Simulation summary

PbCd(BO3)2 (R-3) by DD-r2SCANH with spin-orbit coupling → DD-r2SCANH minimum direct gap minus fundamental gap 0.53 eV
PbPd (Pnma) by r2SCAN → calculated band gap 0.0 eV
Cr2AlGe3 (C2), double counting: fixed, bands: r2scan, kelvin: 600 by r2SCAN+DMFT at 600 K with a fixed double counting → relative change in resistivity for a tenfold reduction in the assumed scattering rate 30 %, paramagnetic DMFT electronic thermal conductivity at 600 K 3.7 W/(m K)
In2AuLa6 (P-62m) by PBEsol → bulk modulus K 42 GPa